DFT results

[r2SCAN meta-GGA] amorphous InGaZnO4 of low density (5.53 g/cm³), O atom (bonded to 3 In at 2.04 to 2.13 Å), defect-free, quenched sample 7 (remark: such values missed their lab check; a learned potential made the glass): quadrupole coupling C_Q of ¹⁷O = 4.97 MHz, field-gradient asymmetry η = 0.28